{"compound": "ordered Hf₀.₅Zr₀.₅O₂", "space_group": "Pc", "system": "Al-on-Hf substitution next to an Y-on-Hf substitution, polar orthorhombic, layer-by-layer Hf/Zr ordering on (001), defect charge -2", "method": "r²SCAN", "remark": "such values missed their lab check, which had only other elements", "initial-state Zr 3d binding-energy shift from the perfect crystal (one atom 2.9 Å from the defect's centre) [eV]": -0.37, "initial-state Hf 4f binding-energy shift from the perfect crystal (one atom 4.2 Å from the defect's centre) [eV]": -0.51}
{"compound": "ZrSiO4", "space_group": "I41/amd", "system": "P on Si's site next to a vacancy of Si, charge -3", "method": "r²SCAN", "remark": "such values missed their lab check, which had only other elements", "initial-state Zr 3d binding-energy shift from the perfect crystal (one atom 2.6 Å from the defect's centre) [eV]": -1.57, "initial-state Zr 3d binding-energy shift from the perfect crystal (one atom 2.8 Å from the defect's centre) [eV]": -1.53, "initial-state Zr 3d binding-energy shift from the perfect crystal (mean over 2 atoms 3.7 Å from the defect's centre) [eV]": -1.59, "initial-state Zr 3d binding-energy shift from the perfect crystal (one atom 3.8 Å from the defect's centre) [eV]": -1.58, "initial-state Zr 3d binding-energy shift from the perfect crystal (one atom 4.1 Å from the defect's centre) [eV]": -0.49}
{"compound": "monoclinic zirconium(IV) oxide", "system": "C-on-O substitution next to a C-on-O substitution, defect charge 0, O sites with CN = 4 (host O–Zr 2.15–2.27 Å) and CN = 3 (host O–Zr 2.05–2.16 Å)", "method": "r²SCAN", "remark": "such values missed their lab check, which had only other elements", "initial-state Zr 3d binding-energy shift from the perfect crystal (mean over 2 atoms 2.1 Å from the defect's centre) [eV]": -1.10, "initial-state Zr 3d binding-energy shift from the perfect crystal (one atom 2.8 Å from the defect's centre) [eV]": 0.16, "initial-state Zr 3d binding-energy shift from the perfect crystal (one atom 3.1 Å from the defect's centre, the lower in value of 2 sorts there) [eV]": 0.15, "initial-state Zr 3d binding-energy shift from the perfect crystal (one atom 3.1 Å from the defect's centre, the higher in value of 2 sorts there) [eV]": 0.32}